Computed values

Hf₃Cd₃AgF₂₀ in P6₃/m
functional: r2SCAN shifted to the HSE06 gap
refractive index at long wavelengths: 1.63
electronic permittivity: 2.64
refractive index at 589 nm: 1.75
birefringence at long wavelengths: 0.330
birefringence at 589 nm: 0.616
onset of direct absorption at 1 per μm: 2.85 eV

potassium nitrite in Cm
functional: r2SCAN shifted to the HSE06 gap
refractive index at long wavelengths: 1.48
electronic permittivity: 2.20
refractive index at 589 nm: 1.50
birefringence at long wavelengths: 0.313
birefringence at 589 nm: 0.337
Abbe number: 42
measured: KNO2 (R-3m): refractive index = 1.466 (at 589 nm, in the basal plane)

Mg2ScNbN4 in P2/m
functional: r2SCAN shifted to the HSE06 gap
refractive index at long wavelengths: 2.90
electronic permittivity: 8.41
refractive index at 589 nm: 3.24
birefringence at long wavelengths: 0.320
birefringence at 589 nm: 0.432
onset of direct absorption at 1 per μm: 1.62 eV

ZnZrCl6 in P-31c
functional: r2SCAN+rVV10 shifted to the HSE06 gap
refractive index at long wavelengths: 1.91
electronic permittivity: 3.64
refractive index at 589 nm: 1.96
birefringence at long wavelengths: 0.043
birefringence at 589 nm: 0.050
Abbe number: 25

Ti₃Ac₂Tl₂O₁₀ in I4/mmm
functional: r2SCAN+rVV10 shifted to the HSE06 gap
refractive index at long wavelengths: 2.28
electronic permittivity: 5.21
refractive index at 589 nm: 2.36
birefringence at long wavelengths: 0.028
birefringence at 589 nm: 0.020
Abbe number: 22

AlYSr₂Te₅ in Cmc2₁
functional: r2SCAN+rVV10 shifted to the HSE06 gap
refractive index at long wavelengths: 2.66
electronic permittivity: 7.06
refractive index at 589 nm: 2.98
birefringence at long wavelengths: 0.058
birefringence at 589 nm: 0.171
onset of direct absorption at 1 per μm: 2.09 eV

MnBa₃Ge₂O₈ in P-3m1
functional: r2SCAN+U shifted to the HSE06 gap
refractive index at long wavelengths: 1.86
electronic permittivity: 3.47
refractive index at 589 nm: 1.89
birefringence at long wavelengths: 0.056
birefringence at 589 nm: 0.059
Abbe number: 42

Co₂ZnSrF₈ in P2/m
functional: r2SCAN+U shifted to the HSE06 gap
refractive index at long wavelengths: 1.51
electronic permittivity: 2.27
refractive index at 589 nm: 1.52
birefringence at long wavelengths: 0.030
birefringence at 589 nm: 0.031
Abbe number: 72

CsN₃H₈ in C222₁
functional: r2SCAN+rVV10 shifted to the HSE06 gap
refractive index at long wavelengths: 1.59
electronic permittivity: 2.52
refractive index at 589 nm: 1.61
birefringence at long wavelengths: 0.067
birefringence at 589 nm: 0.087
Abbe number: 32

YRbFr₂Cl₆ in Fm-3m
functional: r2SCAN+rVV10 shifted to the HSE06 gap
refractive index at long wavelengths: 1.64
electronic permittivity: 2.69
refractive index at 589 nm: 1.66
Abbe number: 44
onset of direct absorption at 1 per μm: 6.42 eV
calculated onset above band gap: 0.21 eV

Cs2Ca2BiAs in P4mm
functional: r2SCAN+rVV10 shifted to the HSE06 gap
refractive index at long wavelengths: 2.53
electronic permittivity: 6.38
refractive index at 589 nm: 3.08
birefringence at long wavelengths: 0.021
birefringence at 589 nm: 0.026
onset of direct absorption at 1 per μm: 1.99 eV

MnNaK₂F₆ in I4/mmm
functional: r2SCAN+U shifted to the HSE06 gap
refractive index at long wavelengths: 1.45
electronic permittivity: 2.10
refractive index at 589 nm: 1.46
birefringence at long wavelengths: 0.052
birefringence at 589 nm: 0.055
Abbe number: 59

C13H13N3O2 in P21
functional: r2SCAN+rVV10 shifted to the HSE06 gap
refractive index at long wavelengths: 1.72
electronic permittivity: 2.95
refractive index at 589 nm: 1.76
birefringence at long wavelengths: 0.236
birefringence at 589 nm: 0.258
Abbe number: 26

Bi₂YO₄Br in P4/mmm
functional: r2SCAN shifted to the HSE06 gap
refractive index at long wavelengths: 2.27
electronic permittivity: 5.15
refractive index at 589 nm: 2.36
birefringence at long wavelengths: 0.095
birefringence at 589 nm: 0.100
onset of direct absorption at 1 per μm: 3.08 eV

KPdCl2F in P4/mmm
functional: r2SCAN shifted to the HSE06 gap
refractive index at long wavelengths: 2.58
electronic permittivity: 6.66
refractive index at 589 nm: 3.47
birefringence at long wavelengths: 0.636
birefringence at 589 nm: 1.286
onset of direct absorption at 1 per μm: 2.41 eV

C₉H₁₄ClNO₆ in C2/c
functional: r2SCAN+rVV10 shifted to the HSE06 gap
refractive index at long wavelengths: 1.70
electronic permittivity: 2.90
refractive index at 589 nm: 1.74
birefringence at long wavelengths: 0.307
birefringence at 589 nm: 0.340
Abbe number: 26